Formula  Space group  Case  Method  Remark  Result
LuCd2  P6/mmm  DFT-r2SCAN optimised crystal structure  r²SCAN  the lattice has imaginary phonons at 295 K in one or more functionals  ballistic conductance per area (across the (0001) plane) 0.826 ×10¹⁵ S/m²; ballistic conductance per area (across the (10-10) plane) 0.585 ×10¹⁵ S/m²; ballistic conductance per area (across the (11-20) plane) 0.603 ×10¹⁵ S/m²; ballistic conductance per area (across the (10-11) plane) 0.798 ×10¹⁵ S/m²
CaNi2Si  P63/mmc  r2SCAN structure  r²SCAN  -  ballistic conductance per area (across the (0001) plane) 0.329 ×10¹⁵ S/m²; ballistic conductance per area (across the (10-10) plane) 0.913 ×10¹⁵ S/m²; ballistic conductance per area (across the (11-20) plane) 0.901 ×10¹⁵ S/m²; ballistic conductance per area (across the (10-11) plane) 0.870 ×10¹⁵ S/m²
La3Pt4Zn4  Immm  r2SCAN-optimized geometry with lattice parameters a < b < c  LAK  -  ballistic conductance per area (across the (001) plane) 0.299 ×10¹⁵ S/m²; ballistic conductance per area (across the (100) plane) 0.484 ×10¹⁵ S/m²; ballistic conductance per area (across the (010) plane) 0.396 ×10¹⁵ S/m²; ballistic conductance per area (across the (110) plane) 0.482 ×10¹⁵ S/m²; ballistic conductance per area (across the (101) plane) 0.476 ×10¹⁵ S/m²; ballistic conductance per area (across the (011) plane) 0.374 ×10¹⁵ S/m²
Zr5CuSn3  P63/mcm  DFT-r2SCAN optimised crystal structure  LAK  -  ballistic conductance per area (across the (0001) plane) 0.530 ×10¹⁵ S/m²; ballistic conductance per area (across the (10-10) plane) 0.252 ×10¹⁵ S/m²; ballistic conductance per area (across the (11-20) plane) 0.251 ×10¹⁵ S/m²; ballistic conductance per area (across the (10-11) plane) 0.455 ×10¹⁵ S/m²
half-Heusler MgPtSb  -  -  r²SCAN  not checked against measurements  ballistic conductance per area (across the (001) plane) 0.654 ×10¹⁵ S/m²; ballistic conductance per area (across the (110) plane) 0.637 ×10¹⁵ S/m²; ballistic conductance per area (across the (111) plane) 0.667 ×10¹⁵ S/m²; ballistic conductance per area (mean over all planes) 0.653 ×10¹⁵ S/m²
MoPt2Si3  Pmc21  after r2SCAN structural relaxation, unit cell with a < c < b  LAK  -  ballistic conductance per area (across the (001) plane) 0.346 ×10¹⁵ S/m²; ballistic conductance per area (across the (100) plane) 0.315 ×10¹⁵ S/m²; ballistic conductance per area (across the (010) plane) 0.191 ×10¹⁵ S/m²; ballistic conductance per area (across the (110) plane) 0.302 ×10¹⁵ S/m²; ballistic conductance per area (across the (101) plane) 0.352 ×10¹⁵ S/m²; ballistic conductance per area (across the (011) plane) 0.307 ×10¹⁵ S/m²
LaMgGa  P-62m  DFT-r2SCAN optimised crystal structure  r²SCAN  -  ballistic conductance per area (across the (0001) plane) 0.0677 ×10¹⁵ S/m²; ballistic conductance per area (across the (10-10) plane) 0.0424 ×10¹⁵ S/m²; ballistic conductance per area (across the (11-20) plane) 0.0424 ×10¹⁵ S/m²; ballistic conductance per area (across the (10-11) plane) 0.0643 ×10¹⁵ S/m²
LuNiSn4  Cmmm  r2SCAN structure, axes a < c < b  LAK  -  ballistic conductance per area (across the (111) plane) 0.425 ×10¹⁵ S/m²